Simulation summary

formula; space group; system; theory; result
AgBi2O3F; P21/m; -; r²SCAN; "lattice constant a 7.694 Å; lattice constant b 3.553 Å; lattice constant c 8.592 Å"
ordered Cd0.4Zn0.6Se; Cm; Fe at the Zn position (site 1 of 2), 1 out of 9; r²SCAN; "lattice constant a 7.162 Å; lattice constant b 20.80 Å; lattice constant c 4.117 Å; mean distance from the doped site to its 4 nearest neighbours 2.477 Å; change in volume per atom 0.072 %"